Calculated properties

TiN(100) with 3 F substituted for each N at 1.4 per nm², from the bare surface, recoil ejection of F from the surface, PKA: F with 5 F–Ti bonds to the surface, depth from topmost atom: 2.01 Å, direction: outward normal, cell: 0.71 nm², temperature: 0 K by r2SCAN+rVV10 on r2SCAN geometries (remark: not checked against measurements) -> energy to remove a neutral F atom to infinity without relaxation 5.95 eV
zircon-type ZrSiO4, P substituting for Si complexed with P substituting for Si (PSi–PSi), charge +1, spin 1/2, about Cs symmetry, nucleus: O with 1 P at 1.55 Å and 2 Zr at 2.24 to 2.33 Å, 4.37 Å from the atom with the most spin, mean of 2 alike by hybrid DFT (HSE06) (remark: this charge is never the stable one) -> ¹⁷O HFC principal value Aii (lowest in magnitude) -2.41 MHz, principal component of A(¹⁷O) with the second-largest magnitude -2.52 MHz, ¹⁷O principal hyperfine coupling constant (largest in magnitude) -3.04 MHz, A_iso^core(¹⁷O) -0.03 MHz
gaseous Nb(CF3)Cl4, name: tetrachloro(trifluoromethyl)niobium by binary-encounter-Bethe (BEB) theory on G0W0 levels//ωB97X-D3(BJ) (remark: not checked against measurements) -> peak electron-impact total ionization cross section (TICS) 22.0 Å², electron energy at the ionization cross section maximum 82 eV
alpha-quartz SiO2 [P3221], F on O's site next to a vacancy of O, net spin 1 μB at charge +2 and 0 μB at charge +1, in a metastable form at charge +2 by DFT (r2SCAN) (remark: one charge is never the lowest (negative U); the pair isn't bound at some charges; one charge would lose its carrier to a band; such values missed their lab check) -> energy of the effective phonon mode at charge +2, 1D configuration coordinate for the +2/+1 transition 25 meV, E(q = +1, Req of q = +2) − E(q = +1, Req of q = +1) 2.61 eV, Huang–Rhys factor on the q = +1 potential energy surface, starting from the q = +2 structure 53, energy of the effective phonon mode at charge +1, 1D configuration coordinate for the +2/+1 transition 45 meV, emission bandwidth at 0 K for electron capture by a center of charge +2 0.78 eV
hexagonal NbN [P-6m2, no. 187], dissolved Mn, chemical potentials bounded by the elemental phases or spontaneous vacancy formation, competing compounds not considered by optB86b-vdW on r2SCAN geometries (remark: not checked against measurements) -> equilibrium Ea for interstitial diffusion from the ground-state site, Nb-rich 7.09 eV, equilibrium Ea for interstitial diffusion from the ground-state site, N-rich 9.76 eV
Ga dangling bond (backed by two As and one O) with Ge in place of the Ga near the interface of Al2O3 on Ga-terminated GaAs(001), depth 0.7 Å in GaAs from interface 1, upper cation-terminated GaAs(001)/Al2O3 interface by HISS (remark: one site in one model; shallow levels aren't counted) -> stable charge state at the VBM of GaAs 1 e, charge state with the lowest formation energy for EF at the CBM of GaAs 0.00 e
bixbyite In2O3 [Ia-3], Zr on In's site next to a vacancy of In, charge -1, spin 1/2, on the In site with 6 O at a mean 2.18 Å and the In site with 6 O at a mean 2.19 Å, about C1 symmetry, nucleus: Zr with 6 O at 1.97 to 2.26 Å, part of the defect, 5.37 Å from the atom with the most spin by hybrid DFT (HSE06) (remark: this charge is never the stable one) -> spin-up minus spin-down electron count in the atom's Voronoi cell 0.000 electrons
subsurface interstitial F under the Ru(0001) surface, the most weakly bound atom of an adsorbed layer of 5.2 F atoms/nm² (3 per cell), with the others left on the surface, most stable site 2.15 to 4.3 Å deep by RPBE on rescaled rev-vdW-DF2 geometries (remark: the same calculation in rev-vdW-DF2 missed its lab check on pure metals; metastable, as a structure with a displaced host atom lies lower) -> relative energy vs. surface F 6.35 eV
the reaction Rh(acac)(cod)* → Rh(cyclo[CH2CH2CHCHCH2CHCHCH])(acac)* + H* on Rh(211) precovered with 7.3 CO per nm², 1.78 nm² cell, acac: acetylacetonate, cod: 1,5-cyclooctadiene by harmonic transition-state theory on optB88-vdW//rev-vdW-DF2 (remark: the same calculation in rev-vdW-DF2 missed its lab check on clean surfaces' barriers; may be too fast, as any rise to the separated fragments isn't counted) -> base-10 logarithm of the forward reaction rate constant in s⁻¹ at 200 °C -3.6, base-10 logarithm of the forward reaction rate constant in s⁻¹ at 300 °C -0.9, base-10 logarithm of the forward reaction rate constant in s⁻¹ at 400 °C 1.1
decomposition of surface-bound MoOF4 to surface-bound MoOF3 and F on Mo(110) with 10.7 coadsorbed Si atoms per nm², lateral cell area: 1.12 nm² by r2SCAN+rVV10//rev-vdW-DF2 (remark: the same calculation in rev-vdW-DF2 missed its lab check on clean surfaces' barriers; it binds differently on the clean surface) -> ΔETS relative to the clean surface (gas-phase reference for both) 3.04 eV
gaseous HfCp, name: (cyclopentadienyl)hafnium by binary-encounter-Bethe (BEB) theory on Hartree-Fock orbitals with an ωB97M-V threshold (remark: not checked against measurements; its ionization threshold is unsure) -> ⟨σ_ion v⟩ for Maxwellian electrons at kT_e = 2 eV 3.8e-15 m³/s, ⟨σ_ion v⟩ for Maxwellian electrons at kT_e = 3 eV 1.5e-14 m³/s
SiC [P63mc], Al on Si's site at the C core of the basal 90° Shockley partial, 4H polytype, Burgers vector 1/3⟨1-100⟩, line along ⟨11-20⟩, glide plane (0001), core structure: glide set, with the single-period reconstruction, one defect per 12.3 Å of line by DFT (r2SCAN) -> nearest-neighbour distance of Al in the bulk, charge state -1 1.97 Å, q_Löwdin(Al), bulk, defect charge -1 0.83 e